Computed values

transition-state theory on r2SCAN+rVV10 predicts that the reaction O-Al(OiPr)2* + H2O → O-Al(OH)(OiPr)* + iPrOH (co-reactant's ligand exchange; following O-H* + Al(OiPr)3 → O-Al(OiPr)2* + iPrOH; the grafted Al is bonded to one O and one OH of the surface) on (101)-oriented alpha-cristobalite SiO$_{2}$ with a silanol number of 4.9 OH/nm2 (all single silanols) (lateral cell size 1.63 nm²) (remark: this method missed its lab check on barriers; the products lie above the transition state) has a log10(k$_{f}$/s⁻¹) at 100 °C starting from the adsorbed pre-reaction complex of 9.7, a log10(k$_{f}$/s⁻¹) at 200 °C starting from the adsorbed pre-reaction complex of 10.3, a log10(k$_{f}$/s⁻¹) at 300 °C starting from the adsorbed pre-reaction complex of 10.7 and a log10(k$_{f}$/s⁻¹) at 400 °C starting from the adsorbed pre-reaction complex of 11.0.